Simulation summary

crystal & symmetry & theory & cohesive energy (E_coh) [eV atom⁻¹] \\
\hline
Li2AlBS4 & I-4 & AFQMC & 4.337 \\